Pt<sub>6</sub>GeSi in P4/mmm, external pressure of 1.5 GPa
functional: DFT (PBE)
DOS near E<sub>F</sub> (about ±0.2 eV): 0.366 states/eV per atom

Ti<sub>2</sub>PtPdSi<sub>4</sub> in Pm
functional: TPSS
DOS near E<sub>F</sub> (about ±0.2 eV): 0.280 states/eV per atom

TaNbRu<sub>2</sub> in P4/mmm
functional: DFT (PBEsol)
DOS near E<sub>F</sub> (about ±0.2 eV): 0.874 states/eV per atom
G<sub>VRH</sub>: 89.62 GPa
Young's modulus (Voigt–Reuss–Hill average): 240.7 GPa
elastic constant C<sub>11</sub>: 433.9 GPa
elastic constant C<sub>12</sub>: 147.8 GPa
elastic constant C<sub>13</sub>: 190.8 GPa

Fe<sub>2</sub>Co<sub>3</sub>Ni<sub>3</sub> in Pmmm, (001)-plane biaxial strain: +4.5%, cell clamped out of plane
functional: DFT (PBE)
DOS near E<sub>F</sub> (about ±0.2 eV): 0.891 states/eV per atom
spin polarization near the Fermi level: -64.74 %
max. atomic spin moment m<sub>s</sub>: 2.854 Bohr magnetons
strain energy: 54.31 meV atom⁻¹
mean biaxial stress (tension positive): 15.31 GPa

Th<sub>2</sub>Ag in I4/mcm
functional: optB88-vdW
DOS near E<sub>F</sub> (about ±0.2 eV): 1.331 states/eV per atom

C15 LaPt<sub>2</sub>
functional: DFT (PBEsol)
DOS near E<sub>F</sub> (about ±0.2 eV): 0.373 states/eV per atom
G<sub>VRH</sub>: 72.47 GPa
Young's modulus (Voigt–Reuss–Hill average): 189.8 GPa
elastic constant C<sub>11</sub>: 240.1 GPa
elastic constant C<sub>12</sub>: 128.6 GPa
elastic constant C<sub>44</sub>: 86.36 GPa

Sr<sub>2</sub>MoO<sub>4</sub> in I4/mmm, external pressure of 6 GPa
functional: revPBE
DOS near E<sub>F</sub> (about ±0.2 eV): 0.333 states/eV per atom

RbO in Fm-3m
functional: WC
DOS near E<sub>F</sub> (about ±0.2 eV): 3.394 states/eV per atom
average Fermi velocity: 1.438 10⁵ m/s
total energy with respect to the P-62m structure: 591.3 meV atom⁻¹

AuLi in P6<sub>3</sub>/mmc
functional: r2SCAN meta-GGA
DOS near E<sub>F</sub> (about ±0.2 eV): 0.241 states/eV per atom
average Fermi velocity: 8.031 10⁵ m/s

MoPBr in P-6m2
functional: rev-vdW-DF2
DOS near E<sub>F</sub> (about ±0.2 eV): 1.095 states/eV per atom

TiAu<sub>2</sub> in I4/mmm, (001)-plane biaxial strain: +1.6%, cell clamped out of plane
functional: r2SCAN meta-GGA
DOS near E<sub>F</sub> (about ±0.2 eV): 0.485 states/eV per atom
average Fermi velocity: 3.182 10⁵ m/s
spin polarization near the Fermi level: 43.88 %
max. atomic spin moment m<sub>s</sub>: 0.453 Bohr magnetons
strain energy: 8.715 meV atom⁻¹
mean biaxial stress (tension positive): 5.145 GPa

Li<sub>2</sub>AuGe in F-43m, lattice fixed to that of Li<sub>2</sub>AuSn
functional: WC
DOS near E<sub>F</sub> (about ±0.2 eV): 0.287 states/eV per atom
average Fermi velocity: 8.830 10⁵ m/s

FeCoB<sub>2</sub> in P2<sub>1</sub>/m, biaxially strained by +1.6% in the (001) plane
functional: DFT (PBE)
DOS near E<sub>F</sub> (about ±0.2 eV): 0.641 states/eV per atom
spin polarization near the Fermi level: -72.39 %
max. atomic spin moment m<sub>s</sub>: 1.095 Bohr magnetons
strain energy: 5.223 meV atom⁻¹
mean biaxial stress (tension positive): 6.801 GPa

HfTaCSi in R3m
functional: DFT-LDA
DOS near E<sub>F</sub> (about ±0.2 eV): 0.653 states/eV per atom
average Fermi velocity: 3.899 10⁵ m/s

TaRe in Cmmm
functional: DFT (PBE)
DOS near E<sub>F</sub> (about ±0.2 eV): 0.503 states/eV per atom
average Fermi velocity: 7.147 10⁵ m/s

Ga5NSb4 in P4/mmm
functional: DFT (PBEsol)
remark: doubtful
DOS near E<sub>F</sub> (about ±0.2 eV): 0.446 states/eV per atom

In3GaSe4 in Cmmm, +1.5% uniaxial strain along [001]
functional: r²SCAN+rVV10
DOS near E<sub>F</sub> (about ±0.2 eV): 0.362 states/eV per atom

Co<sub>2</sub>Pd<sub>2</sub>SiGe in P3m1, lattice fixed to that of Co<sub>2</sub>Ni<sub>2</sub>SiGe
functional: LDA (VWN)
DOS near E<sub>F</sub> (about ±0.2 eV): 0.591 states/eV per atom

CaGaN in P4/nmm, biaxially strained by +1.6% in the (001) plane
functional: DFT (PBEsol)
DOS near E<sub>F</sub> (about ±0.2 eV): 0.147 states/eV per atom
strain energy: 3.957 meV atom⁻¹
mean biaxial stress (tension positive): 2.581 GPa

Sr<sub>2</sub>FeO<sub>2</sub>I<sub>2</sub>, 2D sheet
functional: DFT (PBEsol)
DOS near E<sub>F</sub> (about ±0.2 eV): 0.286 states/eV per atom
spin polarization near the Fermi level: -74.92 %
max. atomic spin moment m<sub>s</sub>: 3.069 Bohr magnetons

Mo<sub>2</sub>SbS<sub>2</sub> in P2<sub>1</sub>/m, biaxially strained by -2% in the (001) plane
functional: WC
DOS near E<sub>F</sub> (about ±0.2 eV): 0.330 states/eV per atom

Ni<sub>4</sub>SeTe<sub>3</sub> in P4mm
functional: DFT-LDA
DOS near E<sub>F</sub> (about ±0.2 eV): 0.877 states/eV per atom
G<sub>VRH</sub>: 27.50 GPa
Young's modulus (Voigt–Reuss–Hill average): 70.99 GPa

B1 SiC
functional: r2SCAN meta-GGA
DOS near E<sub>F</sub> (about ±0.2 eV): 0.084 states/eV per atom

In<sub>2</sub>Cu in Fm-3m, external pressure of 20 GPa
functional: PW91
DOS near E<sub>F</sub> (about ±0.2 eV): 0.280 states/eV per atom
average Fermi velocity: 13.34 10⁵ m/s